- monoclinic UMgNa2Se4 (P2/m): r2SCAN+rVV10 spontaneous magnetization 0.12 T
- trigonal Al2InLiCl8 (P-3m1): r2SCAN+rVV10 mean Li Bader volume 3.8 Å^3, mean In Bader volume 31.3 Å^3, mean Al Bader volume 4.5 Å^3, mean Cl Bader volume 34.5 Å^3
- Li3GdSb2 (P-3m1): r²SCAN average net Bader charge per Li atom 0.86 e, average net Bader charge per Gd atom 1.63 e, average net Bader charge per Sb atom -2.11 e
- monoclinic Ga2Au4Ag3 (C2/m): r²SCAN (ρλ)_max (worst transport axis) 14.4 ×10⁻¹⁶ Ω m²
- triclinic C20H16Br2CuN8S2 (P-1): HSE06 magnitude of the largest Cu magnetic moment within atomic spheres 0.63 μB
- tetragonal Zn2HfSi (P4/mmm): r²SCAN mean Hf Bader volume 13.9 Å^3, mean Zn Bader volume 14.4 Å^3, mean Si Bader volume 18.8 Å^3
- cubic IrCr4W (F-43m): r²SCAN total DOS at the Fermi energy calculated with SOC 0.98 per eV per atom, E_coh (SOC) 4.50 eV atom⁻¹
- FrPuO4 (P4/mmm): r²SCAN abs(m_spin) on Pu (SOC) 1.00 μB
- monoclinic Pd6Ca2Sb (C2/m): r²SCAN modulus of rigidity 29.6 GPa, modulus of elasticity 81.4 GPa, Poisson's coefficient ν 0.37, crystallographic density Dx 8.14 g/cm³, B 107 GPa, universal anisotropy index A^U 0.77
- rhombohedral InAu4Sc2Y (R-3m): r²SCAN interband imaginary permittivity ε″ at 0.5 eV 54, interband imaginary permittivity ε″ at 0.75 eV 53, interband imaginary permittivity ε″ at 1 eV 53, interband imaginary permittivity ε″ at 1.25 eV 39, interband imaginary permittivity ε″ at 1.5 eV 27, interband imaginary permittivity ε″ at 2 eV 17
- orthorhombic RhRuMgCe (Pmmm): r²SCAN wavelength of the reflectance dip 440 nm, reflectivity at the dip 52 %
- Sr3CaFe4O12 (P4/mmm): HSE06 calculated band gap in one spin channel 1.84 eV
- Ba6PdAg (P-31c): r²SCAN ΔHf -0.23 eV atom⁻¹
- orthorhombic Bi2Au2Mg5 (Cmce): r²SCAN electronic density of states at the Fermi level N(EF) 0.32 per eV per atom
- tetragonal Ag2Se (P4/nmm): r2SCAN+rVV10 electron mass m* in the basal (ab) plane 0.15 m_0, electron effective mass along c 0.89 m_0 [lab value: Ag2Se (P212121): electron mass 0.32 m_e, electron mass 0.19 m_e (in equilibrium with silver)]
- YAu2Zn4 (P42/mnm): r²SCAN modulus of rigidity 16.6 GPa, modulus of elasticity 47.2 GPa, Poisson's coefficient ν 0.42, crystallographic density Dx 10 g/cm³, B 101 GPa, universal anisotropy index A^U 4.6